Simulation summary

At the RPBE//r²SCAN+rVV10 level, the reaction In-O-H* + TiCl4 → In-O-TiCl3* + HCl (next cycle's ligand exchange; following O-H* + InMe3 → O-InMe2* + CH4 and then O-InMe2* + H2O → O-InMe(OH)* + CH4 and then O-InMe(OH)* + H2O → O-In(OH)2* + CH4; the grafted In is bonded to one O and one OH of the surface) on α-cristobalite SiO2(101) with 4.9 single silanols per nm² (1.63 nm² cell) (remark: not checked against measurements; the starting surface has a lower form) shows an energy change on reactant adsorption (adsorbed minus separated) of -0.44 eV and a reaction energy from separated reactants to separated products at the most favorable site found of -0.26 eV.
According to HSE06-D3(BJ)//r²SCAN+rVV10, the etch step (*N)2SiF2 + CHF3(g) → (*N)SiF3 + *N(CHF2) (CHF3 breaking the Si-N back bond; once the site has reacted with 1 HF; the site also has a dative bond to *NH2) on β-Si3N4(0001) slab capped with 6.0 NH2/nm² and 6.0 NH/nm² (1.50 nm² surface cell) (remark: not checked against measurements) has an energy change on adsorption of the intact reactant (negative if bound) of -0.42 eV and a product energy relative to the separated reactants of 0.34 eV.
According to RPBE//r²SCAN+rVV10, the reaction O-H* + InBr3 → O-InBr2* + HBr (first ligand exchange) on hydroxylated bixbyite In2O3(111), with 3.4 bridging OH per nm² (1.78 nm² cell) (remark: not checked against measurements) has an energy of adsorption before reaction, with negative values for bound states of -0.76 eV, an E_rxn (separated products vs. separated reactants) of 0.46 eV, a reaction energy at the most stable site found, from separated reactants to separated products of 0.20 eV, a product-complex energy relative to the separated reactants (products adsorbed, not yet desorbed) of 0.53 eV and a product desorption energy of -0.07 eV.
At the HSE06-D3(BJ)//r²SCAN+rVV10 with a ωB97M-V cluster correction level, the etch step (*Ge)(*Si)(*SiH)GeH + H2O(g) → (*Ge)(*Si)GeH(OH) + *SiH2 (H2O breaking the Ge-Si dimer bond) on H-covered Si0.5Ge0.5(100) surface (2×1, 1 H on each dimer atom) (at the Ge initially bonded to H (1.54 Å), Si (2.40 Å), Si (2.46 Å) and Ge (2.44 Å), breaking its 2.46 Å bond, 1.22 nm² cell) (remark: not checked against measurements; one random arrangement of the alloy) shows an energy change on adsorption of the intact reactant (negative if bound) of -0.22 eV and a product energy relative to the separated reactants of -0.09 eV.
At the r²SCAN+rVV10 level, the reaction Si3H8(g) → Si2H5* + SiH3* (dissociative adsorption) at two neighbouring top atoms (bare Si and bare Si) on otherwise H-covered Si(111) (1.15 nm² cell) (remark: not checked against measurements) shows an energy of adsorption before reaction, with negative values for bound states of -0.39 eV and a reaction energy from separated reactants to product of -2.83 eV.
At the RPBE//r²SCAN+rVV10 level, the reaction Si3H8(g) → Si3H7* + H* (dissociative adsorption) at neighbouring atoms of two dimers in one row (bare Ge and bare Ge) on clean Ge(001) 2×1 (2.56 nm² surface cell) (remark: not checked against measurements) shows an energy of adsorption before reaction, with negative values for bound states of 0.67 eV and a reaction energy from separated reactants to product of -0.39 eV.